DFT results

Q: What does DFT-LDA give for SnS-type SnSiSe2 monolayer, SiSe side up and SnSe side down (polar displacement along the cell diagonal, own relaxed lattice) (remark: not checked against measurements)?
A: The energy relative to the polar phase is 19.64 meV per 4-atom cell.

Task: estimate the harmonic transition-state theory on r2SCAN+rVV10//rev-vdW-DF2 result for Al(CH3)2(Cp)* ⟶ Al(CH3)2* + (Cp)* on Al/Rh-terminated RhAl (110) (remark: the same calculation in rev-vdW-DF2 missed its lab check on barriers; an adsorbate's ring lies on the surface, and has nearly left its metal; only an estimate, as no saddle converged).
Answer: log10 of the forward rate constant in s⁻¹ at 200 °C 9.3, log10 of the forward rate constant in s⁻¹ at 300 °C 10.1 and log10 of the forward rate constant in s⁻¹ at 400 °C 10.7

Q: What does DD-r2SCAN give for a complex of Hf at the Al position and Ga at the Al position (Hf_{Al}–Ga_{Al}) in α-alumina (charge-state-specific ground-state geometry) (remark: not checked against measurements)?
A: The relaxation volume at charge -1, Fermi level at the top of the valence band is 21.3 Å³, the trace of the relaxation volume tensor for q = -1, E_F at the CBM is 13.3 Å³, the change in formation energy per unit tensile biaxial strain in the (001) plane for charge state -1 with the Fermi level at the valence band maximum is -752 meV/% and the formation energy change per unit tensile strain under [100] uniaxial stress, q = -1, E_F at the valence band maximum is -265 meV/%.

Q: What does rev-vdW-DF2 give for ZrS2 under SnSSe (Se-Sn-S from the bottom), AbC AcB-stacked bilayer (stacking order: bottom → top, anions: uppercase, in-plane lattices: strained to match) (remark: not checked against measurements)?
A: The electrostatic potential step Δφ across the slab (vacuum above minus below) is -241.2 mV, the wavenumber of the rigid-layer shear mode is 17.7 cm^-1 and the out-of-plane rigid-layer mode frequency is 35.5 cm^-1.